The (021) surface plane of monoclinic O₆V₅ [No. 12] was studied in DFT (r2SCAN), where its surface formation energy equals 1.66 J/m^2.
Within DFT (r2SCAN), the (101) surface of Sc2RhIr11Sn2B2 [P4mm] is found to have a surface formation energy of 2.26 J/m^2.
Within DFT (r2SCAN), the (101̄2) surface plane of hexagonal C₃Cr₂GaTi₂ [No. 194] is found to have a surface formation energy of 2.15 J/m^2.
The (112) surface plane of tetragonal Ag₃O₄V [No. 121] was studied in DFT (r2SCAN), where its surface formation energy equals 0.41 J/m^2.